First-principles data

Ag2BeSnS4 [I-42m] / r2SCAN meta-GGA / rms displacement along one axis at 0 K (Ag): 0.057 Å / rms displacement along one axis at 0 K (Be): 0.071 Å / rms displacement along one axis at 0 K (Sn): 0.039 Å / rms displacement along one axis at 0 K (S): 0.053 Å
orthorhombic BeSiN2 [Pna2_1] / r2SCAN meta-GGA (remark: signs depend on the cell's orientation) / piezoelectric strain coefficient (d15): 0.0 pC/N / piezoelectric strain coefficient (d24): 0.0 pC/N / piezoelectric strain coefficient (d31): -0.3 pC/N / piezoelectric strain coefficient (d32): -0.4 pC/N / piezoelectric strain coefficient (d33): 0.8 pC/N
low-temperature NaTiSi2O6 pyroxene / r2SCAN+U / vibrational free energy (50 K): 88 meV/atom / vibrational free energy (100 K): 87 meV/atom / vibrational free energy (200 K): 80 meV/atom / vibrational free energy (298 K): 68 meV/atom / vibrational free energy (600 K): -3 meV/atom / vibrational free energy (1000 K): -148 meV/atom
Mg2HgCdS4 [I-42m] / r2SCAN meta-GGA / largest Pockels coefficient: 4.70 pm/V / largest n3r: 52.7 pm/V / largest n3r over the permittivity along the field: 5.60 pm/V
Ta4NbW [P4/mmm] / PBEsol+SOC / phonon energy below which half of the resistivity at 77 K lies: 14 meV
β-TeO2 [Pbca], holes / r2SCAN+SOC / Seebeck coefficient at 600 K (doping 1e+18 per cm³): 673 μV/K / Seebeck coefficient at 600 K (doping 1e+19 per cm³): 476 μV/K / Seebeck coefficient at 600 K (doping 1e+20 per cm³): 288 μV/K / Seebeck coefficient at 600 K (doping 1e+21 per cm³): 142 μV/K
Ag2HgSiTeS3 [Cm] / r2SCAN+rVV10 / mean phonon frequency (Ag): 71 cm-1 / mean phonon frequency (Hg): 54 cm-1 / mean phonon frequency (Si): 361 cm-1 / mean phonon frequency (Te): 113 cm-1 / mean phonon frequency (S): 251 cm-1
HgZnSe2 [P-4m2] / r2SCAN+rVV10 / isochoric specific heat at 298 K: 0.226 J/(g K)
Rh2Ga9 [Pc] / DFT (PBEsol) / electron phonon coupling lambda: 0.53 / three lowest branches share of lambda: 17 % / superconducting temperature: 1.0 K / superconducting temperature anisotropic: 1.1 K / superconducting temperature by McMillan's formula: 1.2 K / superconducting temperature by Allen and Dynes formula: 1.3 K; vs experiment: superconducting temperature = 1.95 K (Rh2Ga9 type)
SrHfGe2O7 [C2], T/K = 600 / r2SCAN meta-GGA / lattice thermal conductivity (a): 1.9 W/(m K) / lattice thermal conductivity (b): 1.3 W/(m K) / lattice thermal conductivity (c): 2.0 W/(m K)
Tb2Sn2O7 [Fd-3m], T/K = 300 / r2SCAN meta-GGA / median free path (heat carriers): 39 nm / median speed (heat carriers): 3.3 km/s / median lifetime (heat carriers): 10 ps
BaErCuS3 [Cmcm], T/K = 600 / r2SCAN meta-GGA / median free path (heat carriers): 9.6 nm / median speed (heat carriers): 1.9 km/s / median lifetime (heat carriers): 5.3 ps
pyrochlore Y2Ti2O7, p-type carriers / r2SCAN+SOC / Seebeck coefficient at 300 K (doping 1e+18 per cm³): 706 μV/K / Seebeck coefficient at 300 K (doping 1e+19 per cm³): 508 μV/K / Seebeck coefficient at 300 K (doping 1e+20 per cm³): 312 μV/K / Seebeck coefficient at 300 K (doping 1e+21 per cm³): 135 μV/K
GaSiTe [R-3m] / r2SCAN+SOC (remark: The undoped crystal's own electrons and holes change the coefficient by 10 μV/K or more up to 10¹⁸ per cm³ at 900 K, and the second set's often at heavier doping and lower temperature too. Those values hang on the gap, and on giving electrons and holes the same relaxation time. r2SCAN usually makes a gap too narrow. HSE06 gives these bands a gap of 1.08 eV) / undoped carriers of each sign (600 K): 2.6e+16 per cm³ / undoped carriers of each sign (900 K): 6e+17 per cm³
In4Se3 [Pnnm] / r2SCAN+rVV10 / mean on site force constant (In): 87 N/m / mean on site force constant (Se): 85 N/m
Mg2ZrSnO6 [R3] / r2SCAN meta-GGA (remark: signs depend on the cell's orientation) / piezoelectric strain coefficient (d11): -0.1 pC/N / piezoelectric strain coefficient (d14): -0.1 pC/N / piezoelectric strain coefficient (d15): 3.4 pC/N / piezoelectric strain coefficient (d22): 1.6 pC/N / piezoelectric strain coefficient (d31): -0.8 pC/N / piezoelectric strain coefficient (d33): -1.6 pC/N